Simulation summary

Hf₃Zr₃B₃N₂ (space group No. 8)
functional: PBEsol
formation energy from the elements: -1.05 eV/atom

SnAsTe₃ (space group No. 11)
functional: HSE06
remark: doubtful: it includes the strain energy of another functional's geometry
formation energy from the elements: -0.06 eV/atom

NbV₂C (space group No. 63)
functional: r2SCAN+D3(BJ)-ATM
formation energy from the elements: -0.45 eV/atom

SrCaNI (space group R-3m)
functional: PBEsol
formation energy from the elements: -1.28 eV/atom

YSc₃BiTe₃ (space group No. 38)
functional: LAK
remark: doubtful: it includes the strain energy of another functional's geometry
formation energy from the elements: -0.98 eV/atom

LaHBr₂ (space group No. 194), sheet, 1 layer
functional: r2SCAN+D3(BJ)
formation energy from the elements: -1.95 eV/atom

Na₂LaYS₄ (space group No. 10)
functional: r2SCAN
formation energy from the elements: -2.15 eV/atom

Hf₂TaS₃Se₃ (space group No. 146), sheet, 1 layer
functional: r2SCAN-L
remark: doubtful: it includes the strain energy of another functional's geometry
formation energy from the elements: -1.37 eV/atom

Al₅PNAsSb₂ (space group No. 8)
functional: PBEsol
formation energy from the elements: -0.32 eV/atom

HfVW₂O₁₀ (space group No. 8)
functional: r2SCAN
formation energy from the elements: -2.63 eV/atom

ordered In₀.₄Ga₀.₆P₀.₄Sb₀.₆ (space group No. 8)
functional: vdW-DF3-opt1
remark: doubtful: it includes the strain energy of another functional's geometry
formation energy from the elements: -0.15 eV/atom

ordered Cs₀.₅K₀.₅OsF₆ (space group No. 166)
functional: SevenNet-0 (machine-learned potential)
formation energy from the elements: -2.12 eV/atom